First-principles data

Formula  Case  Method  Remark  ¹¹⁵In isotropic hyperfine coupling constant [MHz]  Principal value of A(¹¹⁵In) with the smallest magnitude [MHz]  Principal value of A(¹¹⁵In) with the second-largest magnitude [MHz]  Strongest principal hyperfine coupling to the indium-115 nucleus [MHz]
reduced-density amorphous InGaZnO₄ (ρ = 4.75 g cm⁻³)  In atom (neighbours O at 2.12, 2.13, 2.18 and 2.32 Å; nearest metal Ga at 2.97 Å; 1.69 Å from the defect) with the most spin in its sphere at an O vacancy with one H 3.1 Å away (charge 0; as H on metal; the missing O was bonded to 1 In, 1 Ga and 1 Zn; the metals nearest to the vacant site are In at 1.7 Å, Zn at 2.2 Å, Zn at 3.2 Å, In at 3.4 Å and Ga at 3.4 Å)  DFT (r2SCAN)  not checked against measurements; a learned potential made the glass; this method's Ga and In couplings were 30 to 70% too small in two measured radicals; the isotropic part lacks core polarization; this form is never the stable one in HSE06  5536  5439  5442  5727